First-principles data

With mBJ, we obtain for TaCaNO2 [P4mm] (remark: doubtful) a harmonic average of the effective mass of holes over crystal directions of 0.837 m_e.

With r²SCAN+D3(BJ), we obtain for NSe2O [P-1] (remark: doubtful) a harmonic average of the effective mass of holes over crystal directions of 2.360 m_e.

Calculations on ScBiAs2Se4Te2 [Cm] with r²SCAN+D3(BJ) yield a harmonic average of the effective mass of holes over crystal directions of 0.443 m_e, an ω_max(Γ) of the simulation cell of 267.4 cm⁻¹ and an alloy formation enthalpy from the Cm parent compounds ScAs3Se4Te2 and ScBi3Se4Te2 of 0.565 meV atom⁻¹.

Calculations on GaGeO3 [P-31m] with HSE06 hybrid DFT (remark: doubtful) yield a harmonic average of the effective mass of holes over crystal directions of 0.537 m_e.

With GGA-PBEsol, we obtain for Hf2ZrSSe5 [P3m1] (remark: doubtful: the gap is so narrow that the bands may be inverted) a harmonic average of the effective mass of holes over crystal directions of 0.247 m_e.

Calculations on HfZrTaNb5S12 [P1] with r2SCAN meta-GGA (remark: doubtful) yield a harmonic average of the effective mass of holes over crystal directions of 4.817 m_e.

Calculations on Rb2CdF4 [I4/mmm] with vdW-DF3-opt1 yield a harmonic average of the effective mass of holes over crystal directions of 0.963 m_e.

With HISS, we obtain for ordered Hg0.75Zn0.25Te [Pm] a harmonic average of the effective mass of holes over crystal directions of 0.141 m_e.

Calculations on TiSrBr6 [R-3m] with rev-vdW-DF2 yield a harmonic average of the effective mass of holes over crystal directions of 2.350 m_e, a second-order elastic constant C11 of 8.30 GPa, a second-order elastic constant C12 of 4.27 GPa, a second-order elastic constant C13 of 12.23 GPa and a second-order elastic constant C33 of 53.92 GPa.

With GGA-PBEsol, we obtain for BaSr2Lu4O9 [R3] a harmonic average of the effective mass of holes over crystal directions of 1.123 m_e, a polycrystalline shear modulus in the Voigt-Reuss-Hill approximation of 57.34 GPa, a Hill Young's modulus EH of 149.2 GPa, a second-order elastic constant C11 of 217.0 GPa, a second-order elastic constant C12 of 97.02 GPa and a second-order elastic constant C13 of 63.55 GPa.

Calculations on ZrLi2KCsSe4 [P2] with r2SCAN meta-GGA yield a harmonic average of the effective mass of holes over crystal directions of 1.057 m_e, an ω_max(Γ) of the simulation cell of 406.1 cm⁻¹ and an alloy formation enthalpy from the C222 parent compounds Cs2Li2ZrSe4 and K2Li2ZrSe4 of 3.908 meV atom⁻¹.

Calculations on KAsS2 [P-3m1] with GGA-PBEsol yield a harmonic average of the effective mass of holes over crystal directions of 0.880 m_e, a polycrystalline shear modulus in the Voigt-Reuss-Hill approximation of 29.15 GPa, a Hill Young's modulus EH of 73.16 GPa, a second-order elastic constant C11 of 90.73 GPa and a second-order elastic constant C12 of 29.82 GPa.

Calculations on B2NP [I-42d] with GLLB-SC yield a harmonic average of the effective mass of holes over crystal directions of 0.942 m_e.

Calculations on Ba5Sb3P [Cmc21] with r2SCAN meta-GGA yield a harmonic average of the effective mass of holes over crystal directions of 0.579 m_e, an ω_max(Γ) of the simulation cell of 251.3 cm⁻¹ and an alloy formation enthalpy from the Cmce parent compounds Ba5P4 and Ba5Sb4 of 38.52 meV atom⁻¹.

Calculations on InLiS2 [P-4m2] with r²SCAN+SOC yield a harmonic average of the effective mass of holes over crystal directions of 0.693 m_e.

Calculations on ScZn2LiSe4 [I-42m] with HISS (remark: doubtful) yield a harmonic average of the effective mass of holes over crystal directions of 1.056 m_e.

Calculations on InAg2BS4 [I-4] with r2SCAN meta-GGA yield a harmonic average of the effective mass of holes over crystal directions of 0.781 m_e.

Calculations on VYSe4 [I41/amd] with MS2 yield a harmonic average of the effective mass of holes over crystal directions of 0.923 m_e.

Calculations on BeK2GeCl6 [R3] with r²SCAN+SOC yield a harmonic average of the effective mass of holes over crystal directions of 5.878 m_e.

Calculations on Zn2HgCd3Te3Se3 [Cm] with r2SCAN meta-GGA yield a harmonic average of the effective mass of holes over crystal directions of 0.189 m_e, an ω_max(Γ) of the simulation cell of 203.9 cm⁻¹ and an alloy formation enthalpy from the Cm parent compounds Cd3HgZn2Te6 and Cd3HgZn2Se6 of 11.55 meV atom⁻¹.

Calculations on Sr2HfPtO6 [C2/m] with r2SCAN meta-GGA (remark: doubtful) yield a harmonic average of the effective mass of holes over crystal directions of 2.996 m_e.

Calculations on Zn2CdBe3Se6 [P3m1] with r2SCAN meta-GGA yield a harmonic average of the effective mass of holes over crystal directions of 0.508 m_e.

Calculations on Ca4Ga6O13 [I-43m] with DFT-LDA (remark: doubtful) yield a harmonic average of the effective mass of holes over crystal directions of 6.569 m_e.

Calculations on MgSiO3 [P21/m] with rVV10 (remark: doubtful) yield a harmonic average of the effective mass of holes over crystal directions of 5.386 m_e.